Crystal, Space group, Case, Functional, Hole mass (harmonic mean over directions) [m_e]
GeAl2SnO6, R3, -, PBE, 1.895
GeSi11, Cm, "biaxially strained by +3.6% in the (001) plane, cell otherwise fixed", optB88-vdW, 0.185